Simulation summary

(010)-oriented orthorhombic AuCuSn₂ surface (Pnnm), 10.8 Å thick layer by DFT-LDA → nearest-neighbor distance averaged over all atoms 2.620 angstrom, separation of the film's two opposite outermost atomic planes 9.269 angstrom, minimum interatomic distance 2.577 angstrom
NbMoN2 (P-6m2), (11-20) surface, 5.9 Å film by DFT (PBEsol) → nearest-neighbor distance averaged over all atoms 2.064 angstrom, separation of the film's two opposite outermost atomic planes 4.343 angstrom, minimum interatomic distance 2.018 angstrom